Calculated properties

With r2SCAN meta-GGA, we obtain for YCu26 (space group Fm-3m, No. 225) a density of 8.89 g/cm³, an energy above competing phases of 83 meV/atom, a cohesive energy of 3.86 eV/atom and a states at Fermi level of 0.28 per eV per atom.